| Compound | Symmetry | Case | Functional | Compression modulus [GPa] |
|---|---|---|---|---|
| Cs$_{2}$TeBr$_{6}$ | Fm$\bar{3}$m | in the unit cell of Cs$_{2}$TeI$_{6}$ | DFT (PBEsol) | 2 |
| HfTiZr$_{4}$Si$_{4}$ | P4/m | - | DFT (PBEsol) | 146 |